Computed values

Calculations on CdHgSTe in I2_12_12_1 with r²SCAN yield a unit cell dimension a of 6.249 angstrom, a unit-cell edge length b of 6.259 angstrom and a c-axis lattice parameter of 12.39 angstrom.
Calculations on AgCuNiSn(010) surface in Ama2 (4.5 Å thick film) with vdW-DF-cx yield a density of states within about 0.2 eV of the Fermi energy of 0.496 states/eV per atom.